γ'-molybdenum monocarbide; DFT (LDA); electronic density of states near the Fermi level (within about 0.2 eV) 0.348 states/eV per atom